Simulation summary

Q: What does hybrid DFT (HSE06) give for ZnCd3Hg2S6 [P1]?
A: The calculated band gap E_g is 1.68 eV.

Task: estimate the hybrid DFT (HSE06) result for a neutral As vacancy in Y8As3Te4Se [R-3m, No. 166] (supercell size: 32 atoms, reference: pure elements) (remark: doubtful: it includes the strain energy of another functional's geometry).
Answer: energy of formation 4.46 eV

Q: What does GW (G0W0 from r²SCAN) give for Mg4Ag2InGaS8 [Amm2]?
A: The median energy of optical transitions is 7.964 eV.

Q: What does r²SCAN+SOC give for a neutral Ta vacancy in TaAu5 [P4/mmm] (24-atom cell)?
A: The D(E) averaged from about 0.4 eV below to about 0.4 eV above E_F is 0.428 states/eV per atom.

Task: estimate the DFT (r2SCAN) result for NbMoAl2 [P4mm, No. 99].
Answer: D(E) averaged from about 0.4 eV below to about 0.4 eV above E_F 0.652 states/eV per atom, shear modulus (VRH average) 69.02 GPa, Young's modulus (Voigt–Reuss–Hill average) 180.4 GPa, ΔH_mix relative to MoAl (P4/nmm) and NbAl (P4/nmm) -1.102 meV per atom, VRH Poisson's ratio 0.307 and polycrystalline longitudinal sound velocity 6.314 km/s

Q: What does PBEsol+DMFT give for ScTaRuFe [F-43m, No. 216]?
A: The highest long-lived on-site d-electron moment in the paramagnetic (PM) phase is 0.164 μB and the largest instantaneous d-shell magnetic moment is 1.697 μB.

Task: estimate the DFT-PBEsol result for As on the Sn site in stannite copper cadmium tin sulfide (sublattice concentration 1/4).
Answer: substitutional energy 1.46 eV

Q: What does GAM give for the (100) surface plane of BaNiO2 [Cmcm, No. 63] (8.4 Å slab) (remark: doubtful: it includes the strain energy of another functional's geometry)?
A: The γ_surf is 1.18 J m-2.

Q: What does r²SCAN-L give for Mn4Pd5Ag [P4/mmm] (remark: not the ground state; doubtful: it includes the strain energy of another functional's geometry)?
A: The ΔE_f is -0.27 eV atom⁻¹.

Task: estimate the DFT-PBEsol result for the (101) surface plane of SrCa3Zn2 [P4/mmm, No. 123] (14.3 Å slab).
Answer: γ_surf 0.73 J m-2

Q: What does mBEEF give for neutral interstitial H in Ag2PO4 [I4/mmm, No. 139] (supercell size: 28 atoms, reference: pure elements) (remark: doubtful: it includes the strain energy of another functional's geometry)?
A: The energy of formation is -1.60 eV.

Q: What does hybrid DFT (HSE06) give for the (010) surface plane of InGaB2As4 [P1, No. 1] (7.4 Å slab)?
A: The CBM depth below vacuum is 4.33 eV.